Computed values

RuAl₂ (space group I4/mmm), Ag(Ru) center, -0.5% biaxial strain in the (001) plane, 1/9 doping; TPSS (remark: doubtful: it includes the strain energy of another functional's geometry); substitution energy: 2.70 eV
C14 Laves phase YRe₂(101̄0) slab, 14.1 Å thick; PBE; density of states within about 0.2 eV of the Fermi level: 0.757 states/eV per atom
PbTe(010) slab (space group P6₃/mmc), 11.6 Å thick; revTPSS; ionization energy: 4.74 eV; vs experiment: PbTe (Fm-3m): ionisation energy = 5 eV (sum of gap and electron affinity)
Al₄P₃Sb (space group Cm), Alᵢ⁰ center, 32-atom host supercell, chemical potentials taken from the elemental phases; PBEsol; formation energy: 2.59 eV
NiAl₅(001) slab (space group P2/m), 19.7 Å thick; LDA (remark: doubtful: the cells may differ in a second way, such as a distortion that only some of them made, so their differences needn't come from the stated change); density of states within about 0.2 eV of the Fermi level: 0.389 states/eV per atom
Pb₂AlNbO₆ (space group P4/mmm), Alᵢ⁰ center, 30-atom host supercell; PBE; largest shift of a host atom: 0.335 Å
PbCl₂ (space group Fm3̄m); RPBE (remark: doubtful: it includes the strain energy of another functional's geometry); formation energy: -1.08 eV/atom; vs experiment: PbCl2 (Pnma): formation enthalpy = -85.9 kcal/mol (single crystal, 298 K, emf)
double perovskite Ba₂YNbO₆(110) slab, 6.0 Å thick; PBEsol; electron affinity: 2.62 eV
Ga₄SbAs₂P (space group P4̄2m); GFN1-xTB (tight binding); transverse speed of sound in a polycrystal: 2.450 km/s; elastic Debye temperature: 279.0 K
Li₂CdSiO₄ (space group C222₁); MACE-MPA-0+D3(BJ) (machine-learned potential); bulk modulus: 80 GPa
magnetite (Fe₃O₄) (space group Fd3̄m), Co(Fe) center (4-fold site), 1 out of 12; PBEsol; lattice constant a: 8.244 Å; mean distance from the doped site to its 4 nearest neighbours: 1.848 Å; change in volume per atom: -0.826 %
HfZrC(100) slab (space group Pmn2₁), 6.6 Å thick; LDA; mean distance to the nearest neighbour: 2.154 Å; distance between the film's outermost nuclei: 4.825 Å; shortest distance between two atoms: 2.101 Å